amorphous SiO2 with a SbZr metal gate / r²SCAN with HSE06 band edges (remark: a learned potential made the glass; doubtful) / hole barrier height: 5.087 eV
monolayer BiOCl on NiSi2(110) / r²SCAN+rVV10 with HSE06 band edges (remark: this method failed a lab check: a barrier's change between two contacts, against spectra) / hole barrier height: 3.603 eV
amorphous SiO2 with a MoPd metal gate / r²SCAN with HSE06 band edges (remark: a learned potential made the glass; doubtful) / hole barrier height: 4.71 eV
amorphous ZrO2 with a crystalline MoRu metal gate / r²SCAN with HSE06 band edges (remark: a learned potential made the glass; doubtful) / hole barrier height: 3.732 eV
amorphous Ta0.8Mg0.2O1.6N0.4/GaN insulator-semiconductor interface / r²SCAN with hybrid band edges (remark: a learned potential made the glass) / valence band offset (VBO, barrier for holes): 0.421 eV
crystalline W3Hf on amorphous Al2O3 with 2 O/nm² between them / r²SCAN with HSE06 band edges (remark: a learned potential made the glass; doubtful) / hole barrier height: 4.321 eV
amorphous Ta0.8Si0.2O2.4 on 4H-SiC / r²SCAN with hybrid band edges (remark: a learned potential made the glass) / valence band offset (VBO, barrier for holes): 2.281 eV
amorphous ZrO2 with a crystalline Ti3Ir metal gate, interfacial oxygen 7 nm⁻² / r²SCAN with HSE06 band edges (remark: a learned potential made the glass; doubtful) / hole barrier height: 4.063 eV